First-principles data

BaPt3 in R-3m, (11-20) surface, 9.1 Å film by optPBE-vdW -> density of states within about 0.2 eV of the Fermi level 0.774 states/eV per atom
FeRh2Ge in I4/mmm by HSE06 -> density of states within about 0.2 eV of the Fermi level 0.195 states/eV per atom, spin polarisation near the Fermi level 0.77 %, largest spin moment on one atom 3.553 μB
La<sub>2</sub>Pt<sub>2</sub>Au in P4/mbm, (101) facet, 12.1 Å slab by r2SCAN (remark: doubtful) -> density of states within about 0.2 eV of the Fermi level 0.575 states/eV per atom
Au<sub>2</sub>In<sub>3</sub> in P6<sub>3</sub>/mmc, (0001) facet, 6.6 Å slab by mBEEF -> density of states within about 0.2 eV of the Fermi level 0.324 states/eV per atom
RuIr<sub>2</sub>Si<sub>2</sub> in P-3m1, (0001) facet, 10.2 Å slab by vdW-DF-C09 -> density of states within about 0.2 eV of the Fermi level 0.594 states/eV per atom
CoSn<sub>8</sub> in P-62m by r2SCAN -> density of states within about 0.2 eV of the Fermi level 0.508 states/eV per atom
Heusler MnFe<sub>2</sub>Ge, (110) facet, 6.0 Å slab by HSE06 -> density of states within about 0.2 eV of the Fermi level 0.247 states/eV per atom, spin polarisation near the Fermi level 2.73 %, largest spin moment on one atom 3.846 μB
Sc2TiB6 in P6/mmm by r2SCAN-L -> density of states within about 0.2 eV of the Fermi level 0.275 states/eV per atom
AlB2-type TiB2 in P6/mmm by PBEsol -> density of states within about 0.2 eV of the Fermi level 0.135 states/eV per atom
Ca2BiSb in R3m, (11-20) surface, 7.3 Å film by LDA -> density of states within about 0.2 eV of the Fermi level 0.371 states/eV per atom
Yb<sub>3</sub>Co in Pnma, (100) facet, 14.3 Å slab by r2SCAN+rVV10 -> density of states within about 0.2 eV of the Fermi level 7.489 states/eV per atom
ordered CoIn<sub>0.2</sub>Al<sub>0.8</sub> in P4/mmm by HSE06 -> density of states within about 0.2 eV of the Fermi level 0.246 states/eV per atom
LaPdNiSb<sub>2</sub> in P4/nmm by r2SCAN+rVV10 -> density of states within about 0.2 eV of the Fermi level 0.379 states/eV per atom
RuIr<sub>5</sub>Ga<sub>4</sub> in P4/mmm, (101) facet, 11.2 Å slab by vdW-DF-cx -> density of states within about 0.2 eV of the Fermi level 0.620 states/eV per atom
Zr<sub>4</sub>AuGaN<sub>2</sub> in P-6m2, (11-20) facet, 4.9 Å slab by HSE06 -> density of states within about 0.2 eV of the Fermi level 0.467 states/eV per atom
Mo<sub>2</sub>GaC MAX phase in P6<sub>3</sub>/mmc, (10-10) facet, 5.3 Å slab by r2SCAN -> density of states within about 0.2 eV of the Fermi level 0.980 states/eV per atom
Sc6SeS5 in C2/m, (010) surface, 16.5 Å film by SG4 -> density of states within about 0.2 eV of the Fermi level 0.419 states/eV per atom
dinickel boride in Pnma, (010) facet, 9.6 Å slab by r2SCAN -> density of states within about 0.2 eV of the Fermi level 0.523 states/eV per atom
ordered Ba<sub>0.75</sub>Sr<sub>0.25</sub> in Cmcm, (001) facet, 13.7 Å slab by HSE06 -> density of states within about 0.2 eV of the Fermi level 1.113 states/eV per atom
Ta<sub>2</sub>NbWC<sub>2</sub> in P3m1, (11-20) facet, 4.6 Å slab by LDA -> density of states within about 0.2 eV of the Fermi level 0.811 states/eV per atom
MnPt<sub>5</sub> in Cmmm, (010) facet, 11.7 Å slab by HSE06 -> density of states within about 0.2 eV of the Fermi level 0.531 states/eV per atom, spin polarisation near the Fermi level 1.82 %, largest spin moment on one atom 4.287 μB
LuAu4 in I4/m, (110) surface, 14.1 Å film by PBEsol -> density of states within about 0.2 eV of the Fermi level 0.363 states/eV per atom
Nb<sub>3</sub>WMo<sub>2</sub>, (010) thin film, film thickness ca. 8 Å, Miller indices {100} in the underlying tetragonal lattice, Cu substitution at the outermost Mo positions by r2SCAN -> density of states within about 0.2 eV of the Fermi level 0.851 states/eV per atom
Rh<sub>4</sub>Pt<sub>5</sub>Zn in P4/mmm, (101) facet, 5.4 Å slab by PBEsol -> density of states within about 0.2 eV of the Fermi level 1.659 states/eV per atom
SrAl<sub>2</sub>H<sub>2</sub>, (11-20) thin film, ~14 Å thick, outermost H replaced by Cl by HSE06 -> density of states within about 0.2 eV of the Fermi level 0.158 states/eV per atom
MgHf2Pt4Zn in R-3m, (10-10) surface, 5.2 Å film by HSE06 (remark: doubtful) -> density of states within about 0.2 eV of the Fermi level 0.348 states/eV per atom
iridium monoboride in P4/nmm, (100) facet, 4.3 Å slab by r2SCAN (remark: doubtful) -> density of states within about 0.2 eV of the Fermi level 0.497 states/eV per atom
RuIr<sub>2</sub>Co in P4/mmm by optPBE-vdW -> density of states within about 0.2 eV of the Fermi level 1.154 states/eV per atom, mean Fermi velocity 4.380 10⁵ m/s, spin polarisation near the Fermi level -4.97 %, largest spin moment on one atom 1.087 μB
Y<sub>2</sub>CuGe<sub>6</sub> in Amm2 by LDA -> density of states within about 0.2 eV of the Fermi level 0.224 states/eV per atom
MgPtAs in F-43m, (110) facet, 8.6 Å slab by r2SCAN -> density of states within about 0.2 eV of the Fermi level 0.356 states/eV per atom
Au<sub>2</sub>Ag in Cmcm, (100) facet, 6.1 Å slab by r2SCAN+D3(BJ) (remark: doubtful) -> density of states within about 0.2 eV of the Fermi level 0.322 states/eV per atom
VPt<sub>3</sub> in P2<sub>1</sub>/m, (001) facet, 8.9 Å slab by PBEsol -> density of states within about 0.2 eV of the Fermi level 0.906 states/eV per atom, spin polarisation near the Fermi level 24.46 %, largest spin moment on one atom 0.752 μB